With r2SCAN + spin-orbit coupling, we obtain for Rb2YP2S7 (C2) a valence spin splitting of 4 meV and a conduction spin splitting of 2 meV.

Calculations on Sc3Pt7Si4 (C2/m) with r²SCAN yield a plasma frequency of 2.92 eV, a rms Fermi velocity of 3.56 ×10⁵ m/s, a resistivity times mean free path of 21.8 ×10⁻¹⁶ Ω m², a lowest plasma frequency of 2.24 eV, a highest plasma frequency of 3.22 eV and a resistivity times mean free path along best axis of 17.3 ×10⁻¹⁶ Ω m².

Calculations on mercury nickel fluoride (Hg₄NiF₁₀) (C2/m) with r2SCAN+U yield a mean electron effective mass of 0.44 electron masses.

With HSE, we obtain for barium tungsten fluoride (BaWF₆) (C2/m) a calculated band gap of 2.2 eV.

With r²SCAN, we obtain for ScZrPd intermetallic (P4mm) an interband ε2 (3 eV) of 8.2 and an interband ε2 (5 eV) of 10.

With r²SCAN, we obtain for rubidium titanium oxide (Rb₂Ti₆O₁₃) (C2/m) a distance to the next valence band of 0.00 eV.

Calculations on the 119Sn Mössbauer spectrum of Mg3In2Sn3 (C2) with r²SCAN yield a mean isomer shift against CaSnO3 or SnO2 of 2.54 mm/s.

With HSE, we obtain for copper magnesium manganese oxide (CuMg₃₀MnO₃₂) (P4/mmm) a calculated band gap of 2.0 eV.

With r2SCAN+rVV10, we obtain for manganese palladium oxide (MnPdO₆) (P1) a formation energy of -0.4 eV per atom.

Calculations on cesium thallium tin fluoride (CsTlSn₂F₆) (Amm2) with HSE yield a calculated band gap of 3.6 eV.

Calculations on Nb₂P₄O₁₅ (P2₁) with r²SCAN yield a mean Bader basin volume (Nb) of 9.5 Å³, a mean Bader basin volume (P) of 2.8 Å³ and a mean Bader basin volume (O) of 16.8 Å³.

With r²SCAN, we obtain for Ca2Pd4Ga3 (Cmce) an interband ε2 (3 eV) of 8.8 and an interband ε2 (5 eV) of 5.6.

Calculations on lutetium copper oxide (LuCuO₃) (Pnma) with r²SCAN yield an elastic constant (C44) of 85.5 GPa, an elastic constant (C55) of 64.9 GPa and an elastic constant (C66) of 77.8 GPa.

With HSE, we obtain for sodium cobalt fluoride (NaCo₂F₅) (Cmcm) a calculated band gap of 5.0 eV.

With r2SCAN+rVV10, we obtain for Mg₅Al(OH)₁₃·4H₂O (P1) a formation energy of -1.7 eV per atom.

Calculations on Ti2TeSe3 (Pm) with r2SCAN+rVV10 yield an interband ε2 (3 eV) of 7.7 and an interband ε2 (5 eV) of 6.3.

With r²SCAN, we obtain for sodium mercury platinum oxide (Na₄HgPt₃O₈) (C2/m) a volume of 12 Å³ per atom.

Calculations on lanthanum manganese germanide (LaMnGe₃) (P6₃/mmc) with r²SCAN yield an electrons per atom (filled shells, Ge 4s) of 1.4, a band centre from the Fermi level (filled shells, Ge 4s) of -8.76 eV, an electrons per atom (filled shells, Ge 4p) of 2.8 and a band centre from the Fermi level (filled shells, Ge 4p) of -3.22 eV.

With r²SCAN, we obtain for yttrium scandium germanide (YScGe) (P6̄2m) a net magnetic moment of 0.7 μB per atom.

Calculations on ThZnAsN (R-3m) with r²SCAN yield an electrons per atom (filled shells, Th 6d) of 1.8, a band centre from the valence band top (filled shells, Th 6d) of -3.25 eV, an electrons per atom (filled shells, Th 5f) of 0.6, a band centre from the valence band top (filled shells, Th 5f) of -2.10 eV, an electrons per atom (filled shells, Zn 3d) of 10 and a band centre from the valence band top (filled shells, Zn 3d) of -7.30 eV.

With r2SCAN+rVV10, we obtain for C9H14N2O6 (P21) a hole mass (at 7° from the normal to the bc plane) of 1.8 m_e, a hole mass (along b) of 2.4 m_e and a hole mass (at 7° from c) of 18 m_e.

Calculations on Nb₁₄WMn intermetallic (P4/mmm) with r²SCAN yield a volume of 18 Å³ per atom.

With HSE, we obtain for Cu₂AuAsS₄ (I4̄2m) a calculated least direct gap of 0.72 eV, a calculated band gap with spin-orbit coupling of 0.70 eV and a calculated least direct gap with spin-orbit coupling of 0.70 eV.

With r²SCAN, we obtain for MnAl2 (Pnma) a reflectance (450 nm) of 52 %, a reflectance (550 nm) of 54 %, a reflectance (633 nm) of 55 % and a reflectance (650 nm) of 55 %.

With r2SCAN+rVV10, we obtain for V₃Se₄S₂ (P6̄m2) a nearest neighbours (V–S) of 2.39 Å and a nearest neighbours (V–Se) of 2.48 Å.

Calculations on zirconium tantalum nitride (ZrTa₃N₆) (P2₁/m) with r²SCAN yield an elastic constant (C44) of 159 GPa, an elastic constant (C55) of 146 GPa, an elastic constant (C66) of 112 GPa, an elastic constant (C15) of 24.9 GPa, an elastic constant (C25) of -11.5 GPa and an elastic constant (C35) of 6.2 GPa.

Calculations on Cs3Ge2Cl9 (P3m1) with r2SCAN+rVV10 yield a volume of 29 Å³ per atom.

Calculations on Ba₃Pd₂Zn₄ intermetallic (C2/m) with r²SCAN yield a mean Bader basin volume (Ba) of 28.8 Å³, a mean Bader basin volume (Pd) of 30.2 Å³ and a mean Bader basin volume (Zn) of 24.4 Å³.

With r²SCAN, we obtain for NaLuP₂S₆ (P1̄) a nearest neighbours (P–S) of 2.01 Å, a nearest neighbours (Lu–S) of 2.72 Å and a nearest neighbours (Na–S) of 2.89 Å.

Calculations on europium rhodium boride (Eu₂Rh₅B₄) (Fmmm) with r²SCAN yield a net magnetic moment of 1.2 μB per atom.

Calculations on rubidium barium neptunium selenide (Rb₃Ba₂NpSe₆) (C2/m) with r2SCAN+rVV10 yield a volume of 35 Å³ per atom.

Calculations on Sr₆N₃HI₂ (P3̄m1) with r2SCAN+rVV10 yield a mean Bader basin volume (Sr) of 19.7 Å³, a mean Bader basin volume (N) of 23.1 Å³, a mean Bader basin volume (H) of 17.4 Å³ and a mean Bader basin volume (I) of 42.5 Å³.